Computed values

bare Pd(111) surface, surface Pd atom (bonded to 9 Pd, and to Cl of the adsorbate; level with the adsorbate-free surface's top heavy atom; one of 3 alike) beside reacted ClF3 (split into Cl (on Pd) and 3 × F (on Pd)), areal coverage of 0.95 per square nanometer / r²SCAN+rVV10 (remark: other products may be lower) / shortest bond length Pd-Pd: 2.69 Å / longest bond length Pd-Pd: 2.82 Å / bond length Pd-Cl (to the adsorbate): 2.40 Å